Simulation summary

r2SCAN+rVV10 run on H2O adsorbed on bare C54-TiSi2(001), coverage 0.64 per nm², intact (remark: not checked against measurements; the thin slab distorts; the surface is metastable, as it has a lower form) finished: energy of adsorption, negative when adsorption is favorable = -1.03 eV
r2SCAN ΔSCF on r2SCAN+rVV10 geometries run on bare (100) face of TiN, Hf atom (bonded to 4 N, and to N of the surface) of intact adsorbed Hf(NMe2)4, areal coverage of 0.86 per square nanometer (remark: not checked against measurements; less sure for a transition metal in a compound) finished: core-level Hf 4f7/2 binding-energy shift (relative to Hf bonded to 4 N in gaseous Hf(NMe2)4, after adding the adsorbate-free surface's work function) = -1.53 eV, initial-state part of the Hf 4f7/2 shift (relative to Hf bonded to 4 N in gaseous Hf(NMe2)4, after adding the adsorbate-free surface's work function) = 1.05 eV, final-state (screening) part of the Hf 4f7/2 shift (relative to Hf bonded to 4 N in gaseous Hf(NMe2)4, after adding the adsorbate-free surface's work function) = -2.58 eV
GGA-PBEsol run on a single Rh adatom at a B step (with a triangular microfacet), with Mn in every second site of its edge, of Rh(111) (remark: the adatom is metastable, as it's lower once it enters or rearranges the surface; the added element's arrangement is assumed) finished: E_step − E_terrace (adatom at the lower step edge) = -0.997 eV
r2SCAN-D4//PBE0-D3(BJ) run on gas-phase reaction Sb(NHtBu)3 → Sb(NH2)(NHtBu)2 + Me2C=CH2 (remark: not checked against measurements) finished: ΔH_rxn at 298 K = 58.6 kJ/mol
r²SCAN run on amorphous In-Ga-Zn-O (In:Ga:Zn = 1:1:2), O atom (bonded to 1 In, 1 Ga and 1 Zn at 1.96 to 2.14 Å), quenched sample no. 3, free of defects (remark: such values missed their lab check; a learned potential made the glass) finished: ¹⁷O quadrupole coupling constant (C_Q) = 4.50 MHz, electric-field-gradient (EFG) asymmetry η = 0.27
PBEsol ΔSCF on r2SCAN+rVV10 geometries run on α-cristobalite SiO2(101) surface with 2.4 OSi(CH3)3 and 2.4 OH groups per nm², Hf atom (bonded to 4 Cl, and to O of the surface) of intact adsorbed HfCl4, areal coverage of 0.61 per square nanometer (remark: not checked against measurements; one of several forms of this termination; less sure for a transition metal in a compound) finished: ΔEB(Hf 4f7/2) relative to Hf bound to 4 Cl in HfCl4(g) = -1.61 eV
ωB97M-V//ωB97X-D3(BJ) run on polar dissociation of an isolated CF2BrCF2Br molecule to CF2BrCF2⁺ and Br⁻ by electron impact, parent molecule: 1,2-dibromotetrafluoroethane (remark: not checked against measurements) finished: thermochemical threshold Eth(0 K) = 8.29 eV
r²SCAN run on V_OH defect (one H inside an O vacancy) in a-In-Ga-Zn-O with In:Ga:Zn = 3:2:1, total charge -1, r(H–Zn) = 1.69 Å, r(H–Ga) = 1.77 Å, r(H···O) = 2.34 Å to the nearest O (remark: a learned potential made the glass; this method's wavenumbers just missed their lab check) finished: top harmonic frequency among the H vibrations = 1605 cm^-1, Bader charge of H = -0.51 e